DFT results

We ran r²SCAN on rhombohedral BaLa2Pt (space group No. 166) and found that its volume is 41.9 Å³/atom.